Formula, Symmetry, System, Method, Remark, Result
AlHCl* → AlH* + Cl* on the Al-terminated Ni₂Al₃(10-11) surface, -, -, optB88-vdW//rev-vdW-DF2, this method puts whole depositions too far uphill, "surface reaction energy ΔE, each adsorbate in its own cell -0.34 eV"
orthorhombic SrBi₂Ta₂O₉, Cmc2₁, point defect Agᵢ, HSE06, a further charge may be stable; a lower state may be missing; this method missed its lab check, most positive stable charge state 3 e; lowest stable charge state 0.00 e
amorphous 2:2:1 indium-gallium-zinc oxide, -, metal atom (of those within 4 Å) whose 1s level changes most at interstitial H (charge +1), r2SCAN, such values missed their lab check; a learned potential made the glass; some sites include a lasting rearrangement of the glass, "mean absolute ⁶⁷Zn NQCC (C_Q) across 11 sites where that atom is Zn 24.0 MHz; minimum absolute nuclear quadrupole coupling constant C_Q of zinc-67 among 11 sites where that atom is zinc 12.6 MHz; maximum magnitude of the ⁶⁷Zn quadrupolar coupling constant C_Q over 11 sites where that atom is Zn 34.4 MHz; site-to-site variation in the absolute ⁶⁷Zn quadrupole coupling constant C_Q (1σ, 11 zinc sites) 6.6 MHz"
gas-phase silyl group transfer between MoCl₄ and Si₂Cl₆ producing Mo(SiCl₃)Cl₃ and SiCl₄, -, -, transition-state theory with Eckart tunneling on PW6B95-D3(BJ)//ωB97X-D3(BJ), not checked against measurements, log10 of the high-pressure-limit rate constant (cm³ molecule⁻¹ s⁻¹) at 100 °C -37.4; log10 of the high-pressure-limit rate constant (cm³ molecule⁻¹ s⁻¹) at 200 °C -32.8; log10 of the high-pressure-limit rate constant (cm³ molecule⁻¹ s⁻¹) at 300 °C -29.7; log10 of the high-pressure-limit rate constant (cm³ molecule⁻¹ s⁻¹) at 400 °C -27.5
O-vacancy defect close to the Al₂O₃-on-InAs(001) interface (InAs termination: In), -, "1.8 Å into the amorphous Al2O3 from interface 2, the lower cation-terminated (001) face of InAs against Al2O3, at a site bonded to 3 Al", r2SCAN, one site in one model; shallow levels aren't counted; the defect moves or rebonds away from this site; a lower structure may be missing, charge state with the lowest formation energy at every Fermi level in the InAs gap 2 e
first transition state in the aqueous cleavage of the Si-O bond of Si(OSiH3)2(SiH3)-OSiH3 (a cluster model of silicon's native oxide) by H3PO4, -, "3 further explicit waters, etchant at 1 mol/L, associative path; at this point: Si-O forms", ωB97M-V/SMD//B3LYP-D4, -, Wiberg bond index of the Si–O bond to the leaving group 0.60; charge of the central Si in Knizia's intrinsic atomic orbital scheme 1.46 e; IAO charge on the leaving O -1.02 e; forming-bond Si–O Wiberg index 0.27
gas-phase protolysis Rh(acac)(cod) + CH3CH(CH3)OH → Rh(CH3CH(CH3)O)(cod) + Hacac, -, "Hacac: acetylacetone (enol), acac: acetylacetonate, cod: 1,5-cyclooctadiene", r2SCAN-D4//ωB97X-D3(BJ), the same calculation in ωB97M-V missed its lab check on transition metals' reaction enthalpies, ΔH_r(T = 298 K) 117.9 kJ/mol
reaction H2* → 2 H* on Si-terminated TaSi2(10-12) precovered with 15.7 H per nm², -, in-plane cell area 1.53 nm², RPBE//rev-vdW-DF2, the surface itself rearranges; the layer rearranges into a lower form than its reference; the layer has a lower arrangement that the search missed; counts from the reactant's rearranged layer; the search may have missed a lower arrangement of the layer; DFT didn't follow the whole path, forward activation barrier from the adsorbed reactant 1.16 eV